Formula & Space group & System & Functional & Nearest-neighbour distance d$_{NN}$ of Pt (neighbour: O), charge -4 [Å] & Displacement of Pt from the lattice site in charge state -4 [Å] \\
\hline
tetragonal PbTiO3 & P4mm & Pt on Ti's site & DD-RSH-CAM & 1.97 & 1.17 \\